Simulation summary

[HSE06] Fr3At2IBr3Cl3 (space group Cm) (remark: doubtful: it includes the strain energy of another functional's geometry): mixing energy relative to FrIBrCl and FrAtBrCl in the R3m structure = -0.117 meV/atom